Simulation summary

PBEsol run on monoclinic Pd2SnPtTe4 in No. 6, superlattice with 1/1 periodicity finished: crystallographic density Dx = 9.171 g cm⁻³, mean NN distance = 2.652 Å, a-axis lattice constant = 6.896 Å, unit-cell edge length b = 4.107 Å, lattice parameter c = 7.041 Å, β (conventional cell) = 109.7 °
PBEsol run on hexagonal TaInSe2 in No. 187 finished: crystallographic density Dx = 8.187 g cm⁻³, mean NN distance = 2.667 Å, a-axis lattice constant = 3.391 Å, lattice parameter c = 9.241 Å, Se–neighbour distance averaged over the 3 closest atoms = 2.573 Å
PBEsol run on InGaAl2P4 in Pm, 1 + 1 superlattice finished: crystallographic density Dx = 3.498 g cm⁻³, mean NN distance = 2.379 Å, a-axis lattice constant = 6.456 Å, unit-cell edge length b = 3.922 Å, lattice parameter c = 6.795 Å, β (conventional cell) = 90.10 °
PBE run on tetragonal InGaSb2 in No. 115, superlattice with 2/2 periodicity finished: crystallographic density Dx = 5.349 g cm⁻³, mean NN distance = 2.768 Å, a-axis lattice constant = 4.544 Å, lattice parameter c = 12.87 Å, In–neighbour distance averaged over the 4 closest atoms = 2.846 Å, Ga–neighbour distance averaged over the 4 closest atoms = 2.724 Å